Simulation summary

dissociation of adsorbed CH3C into adsorbed CH2C and H on Mo(321) by rev-vdW-DF2 (remark: this method missed its lab check) -> energy barrier for the surface reaction from the adsorbed initial state 0.27 eV
dissociation of adsorbed CH2CHCHCO into adsorbed CHCHCHCO and H on Ru(0001) by RPBE//rev-vdW-DF2 -> energy barrier for the surface reaction from the adsorbed initial state 0.51 eV, transition-state energy referenced to the vapour-phase reactant -1.25 eV
dissociation of adsorbed CH3CH2CH2CH2 into adsorbed CH3CH2CH2CH and H on Rh(111) by r2SCAN+rVV10//rev-vdW-DF2 (remark: the same calculation in rev-vdW-DF2 missed its lab check; the slab's lower magnetic state isn't used) -> energy barrier for the surface reaction from the adsorbed initial state 0.33 eV
surface reaction CH3NCH* → CH3NC* + H* on the Ni-terminated δ-Ni2Si(100) surface (axes b < a < c) by rev-vdW-DF2 (remark: this method missed its lab check) -> energy barrier for the surface reaction from the adsorbed initial state 1.00 eV
decomposition of SiH2F* into SiH2* and F* over Si/Ti-terminated TiSi2(131) in the C54 phase (lattice constants ordered a < b < c) by rev-vdW-DF2 (remark: this method missed its lab check) -> energy barrier for the surface reaction from the adsorbed initial state 0.06 eV
SiH2N(CH3)2(ads) → N(CH3)2(ads) + SiH2(ads) on mixed-terminated (Co/Si) CoSi(100) by RPBE//rev-vdW-DF2 (remark: further bonds break past the saddle) -> energy barrier for the surface reaction from the adsorbed initial state 1.17 eV
the reaction (CH3)3CNH2* → CH3C(CH2)(CH3)NH2* + H* on Ir(111) precovered with 11.6 F per nm², 1.03 nm² cell by optB88-vdW//rev-vdW-DF2 (remark: the same calculation in rev-vdW-DF2 missed its lab check on clean surfaces' barriers) -> energy barrier for the surface reaction from the adsorbed initial state 0.55 eV, change in transition-state energy from the clean surface, with both energies relative to the gas -2.12 eV
COOH(a) → CO(a) + OH(a) on the platinum (111) surface by r2SCAN+rVV10//rev-vdW-DF2 (remark: the same calculation in rev-vdW-DF2 missed its lab check) -> energy barrier for the surface reaction from the adsorbed initial state 0.63 eV